WF₆ on hydroxylated α-Al₂O₃(0001) with 15.3 bridging OH per nm², non-dissociative adsorption, θ = 0.73 nm⁻² by r2SCAN+rVV10 (remark: a bond of the surface opens) → shortest bond from adsorbate W to surface O 1.96 Å, shortest hydrogen bond (O-H···F, from the surface's H to the acceptor) 1.78 Å, largest change in W-F bond length on adsorption 0.089 Å
W(NtBu)2(NMe2)2 adsorbed on Ru(0001), with a quarter layer of O in hcp hollows (2×2), non-dissociative adsorption, θ = 0.57 nm⁻² by vdW-DF2 → shortest bond from adsorbate W to surface O 2.30 Å